Simulation summary

Within r2SCAN+rVV10, a free-standing (101) film of 5 cation layers cut from tetragonal (P42/nmc) Hf0.5Zr0.5O2 (indexed on a 3.6 × 3.6 × 5.2 Å cell, Hf and Zr in alternate planes, with 2 H2O taken up on each face per 45 Å² cell) (remark: not checked against measurements; it may have no barrier to the lower form; only metastable) is found to have a surface stress component parallel to the 7.16 Å lattice vector (positive = tensile) of 1.92 N/m, a surface stress ⊥ 7.16 Å cell edge (+ tensile, − compressive) of 1.31 N/m and an absolute shear surface stress along the 7.16 Å lattice vector of 0.65 N/m.